ZrPd5Sn in P4/mmm | r²SCAN | Zr 4d projected DOS at the Fermi level (states/eV per Zr atom): 0.31 | Pd 4d projected DOS at the Fermi level (states/eV per Pd atom): 0.12 | Sn 5s projected DOS at the Fermi level (states/eV per Sn atom): 0.11 | Sn 5p projected DOS at the Fermi level (states/eV per Sn atom): 0.46
Sm3BiO3 in C2/m, no. 12 | r²SCAN (remark: 4f levels left out) | ρ_calc: 8.28 g cm⁻³
Mg4Ta3NbN8 in R-3m | r²SCAN | ρλ figure of merit along the worst transport axis: 43.5 ×10⁻¹⁶ Ω m²
Os in P6_3/mmc, no. 194 | r²SCAN | formation enthalpy: 0.00 eV/atom
RbCrPuO6 in P2_1, no. 4 | r²SCAN | magnetic moment: 0.00 μB per atom
AlAm3O5 in I4/mcm, no. 140 | r²SCAN | total spin mag. moment incl. SO coupling: 19.55 μB per formula unit
CsCdRhBr6 in P312, no. 149 | HSE | calculated bandgap energy: 3.20 eV
Cs2PbTeSe in P21/m | r2SCAN+rVV10 | energy above the ground-state hull: 28 meV/atom | cohesive energy of the solid: 2.99 eV/atom | ρ_calc: 4.71 g cm⁻³ | energy of formation including the spin-orbit interaction: -1.000 eV/atom
C8H8Cu3Na2O16 in P-1, no. 2 | r2SCAN+rVV10 shifted to the HSE06 gap | direct-transition absorption onset at α = 1 × 10⁴ cm⁻¹: 3.51 eV | calculated excess of the optical onset over the energy gap: 0.01 eV | direct-transition absorption onset at α = 10 × 10⁴ cm⁻¹: 3.55 eV | direct contribution to the absorption coefficient at 589 nm: 0.00 per μm | photovoltaic efficiency limit of a 0.5 μm film from direct optical transitions: 0.7 %
CuCrTeO6 in P42nm | r2SCAN+U | density of electronic states at εF: 0.22 per eV per atom
ScMg2 in C2/m | r²SCAN | max. atomic-sphere spin moment ms: 0.40 Bohr magnetons
VWCr in I4mm, no. 107 | r²SCAN | first-neighbor distance r(V–Cr): 2.55 angstrom | first-neighbor distance r(W–Cr): 2.58 angstrom
La3Cu7Si4 in C2/m | r²SCAN | mean imaginary dielectric constant ε₂ due to interband transitions at wavelengths of 800 to 2500 nm: 33
K3SmDy2S6 in C2/m | r2SCAN+rVV10 | electron effective mass mn* (density of states): 1.4 m₀ | Nc at 300 K: 4.1e+19 cm⁻³ | gap to the next-higher conduction band: 0.47 eV | hole mass: 0.89 m₀ | effective hole mass for density of states calculations: 1.6 m₀ | valence band effective density of states Nv at 300 K: 5.3e+19 cm⁻³
NiCuZnGa in F-43m, no. 216 | r²SCAN | average net Bader charge per Ni atom: -0.34 e | average net Bader charge per Cu atom: -0.13 e | average net Bader charge per Zn atom: 0.25 e | average net Bader charge per Ga atom: 0.22 e
Cs2TaNiSe4 in C2/c, no. 15 | r2SCAN+rVV10 | valence band effective density of states Nv at 300 K: 3.7e+20 cm⁻³ | valence-band separation Ev1 − Ev2 within the VBM spin channel: 0.00 eV | energy spacing ΔE between the α- and β-spin valence-band tops: 0.31 eV
ScZr2TiO in P4/mmm, no. 123 | r²SCAN | density of electronic states at εF: 0.60 per eV per atom
Yb4Cu2Sn5 in Pmmn | r²SCAN | average Bader volume of Yb: 18.2 Å³ | average Bader volume of Cu: 17.0 Å³ | average Bader volume of Sn: 32.2 Å³
VW3P8 in Cm, no. 8 | r²SCAN | magnetic moment at the V site: 0.42 Bohr magnetons
La4Ir2Au5 in P2/m, 193Ir Mössbauer spectrum | r²SCAN | Ir IS vs. Ir metal: 1.83 mm/s
Sc2ZrN3 in Immm | r²SCAN | absorption cross section per unit volume of a small sphere in water from 400 to 700 nm: 13 μm²/μm³ | absorption cross section per unit volume of a small sphere in water from 700 to 1350 nm: 32 μm²/μm³
FeCu2Al3 in P4/mmm, no. 123 | r²SCAN | first-neighbor distance r(Fe–Al): 2.45 angstrom | first-neighbor distance r(Cu–Al): 2.56 angstrom
La2Rh3IrSn4 in P-4m2, no. 115 | r²SCAN | L*: 75 | a* (CIELAB colour): -1 | b*: 4 | chroma (C*ab): 4
Y2NBr2Cl in C2/m | r2SCAN+rVV10 shifted to the HSE06 gap | refractive index at 589 nm for light polarized at 18° to a: 2.09 | refractive index at 589 nm for light polarized along b: 2.13 | n (λ = 589 nm, E at 47° to c): 2.15
Pd2AuF6 in C2/m | r2SCAN+rVV10 | average Bader volume of Pd: 16.1 Å³ | average Bader volume of Au: 18.1 Å³ | average Bader volume of F: 13.1 Å³
LiBa2AlO4 in P21/m | HSE | calculated bandgap energy: 5.20 eV
Sr3BiAs in P2_1/c, no. 14 | r2SCAN+rVV10 | energy above the ground-state hull: 37 meV/atom | cohesive energy of the solid: 3.49 eV/atom | ρ_calc: 5.06 g cm⁻³ | energy of formation including the spin-orbit interaction: -1.191 eV/atom
Y2Ni2Ge3 in Cmcm, no. 63 | r²SCAN | imaginary part of the interband dielectric function at 0.5 eV: 30 | imaginary part of the interband dielectric function at 0.75 eV: 26 | imaginary part of the interband dielectric function at 1 eV: 25 | imaginary part of the interband dielectric function at 1.25 eV: 27 | imaginary part of the interband dielectric function at 1.5 eV: 19 | imaginary part of the interband dielectric function at 2 eV: 20
KTa2Te4 in C2/m, no. 12 | r2SCAN+rVV10 | formation enthalpy: -0.61 eV/atom
Eu3Rh8B6 in Fmmm, no. 69 | r²SCAN | C11: 345 GPa | C12: 105 GPa | C13: 106 GPa | C22: 285 GPa | C23: 127 GPa | C33: 357 GPa
Th2Ru6C5 in P4/mbm, no. 127 | r²SCAN | R(450 nm): 47 % | R(550 nm): 49 % | R(633 nm): 54 % | R(650 nm): 54 %
Sc3RhZn in Cmcm, no. 63 | r²SCAN | magnetic moment: 0.00 μB per atom